Simulation summary

crystal & system & method & remark & on-site force constant of Pt along the softest direction [eV/Å²] & intermediate principal value of the onsite force-constant tensor Φ$_{ii}$ of the platinum atom [eV/Å²] & on-site spring constant k$_{max}$ of platinum in the direction of greatest stiffness [eV/Å²] \\
\hline
InP & point defect Pt$_\text{i}$, charge state q = 0 & hybrid DFT (HSE06) & from a small supercell, whose images affect the defect strongly; rough, as an atom is too loosely held to be harmonic & 2.8 & 7.1 & 8.0 \\